Calculated properties

rev-vdW-DF2 gives PbGe3Se6 [Pm] (remark: doubtful: the cell and its end members may not have kept one structure) an energy relative to the composition-weighted average of Ge2Se3 and Pb2Se3 in their R-3m forms of 35.24 meV/atom.